Computed values

r2SCAN run on Al5Co6Sc [Cmmm, no. 65], (010)-oriented surface, top layer ScCo2Al, then Co2Al2 finished: work function Φ = 4.06 eV
HSE06 run on Ru2S3Se [P21, no. 4], (100)-oriented surface, top layer SeS, then 2 Ru, from the bulk band edges finished: electron affinity (EA) = 4.27 eV
r2SCAN+U run on CoMoO6Sr2 [P-1, no. 2], (10-1)-oriented surface, top layer half a layer of Co, then SrO2 finished: surface relaxation Δz of the outer Co atoms (relative to the slab center, outward positive) = -0.55 Å
r2SCAN with HSE06 band edges run on HfMg2O4 [C2/m, no. 12], Mg_i defect, under the most favorable growth conditions for the defect finished: formation energy (EF = Eg/2) = -1.80 eV
r2SCAN with HSE06 band edges run on As2O5 (arsenic pentoxide) [P41212, no. 92], Cr_As defect, 4a (0.72, 0.72, 0) finished: charge-state transition level (1+/0) referenced to the VBM = 1.90 eV, charge-state transition level (1+/0) under the CBM = 1.78 eV, charge-state transition level (0/1-) referenced to the VBM = 2.94 eV, charge-state transition level (0/1-) under the CBM = 0.74 eV
HSE06 run on AuS2Sb [P-1, no. 2] finished: theoretical monolayer band gap = 2.74 eV
r2SCAN run on V6O13 (hexavanadium tridecaoxide) [Fmmm, no. 69], (115)-oriented surface, top layer O (out of 5 O), then 4 O (out of 5 O) and V finished: surface relaxation Δz of the outer O atoms (relative to the slab center, outward positive) = -0.04 Å
r2SCAN with HSE06 band edges run on t-zirconia, Fe_i defect, under the most favorable growth conditions for the defect (remark: further charges may be stable) finished: energy of formation for net charge +4 with the electron chemical potential at the VBM = -8.14 eV, energy of formation for net charge +3 with the electron chemical potential at the VBM = -6.01 eV, energy of formation for net charge +2 with the electron chemical potential at the VBM = -3.40 eV, energy of formation for net charge +1 with the electron chemical potential at the VBM = -0.43 eV, energy of formation for net charge 0 with the electron chemical potential at the VBM = 4.40 eV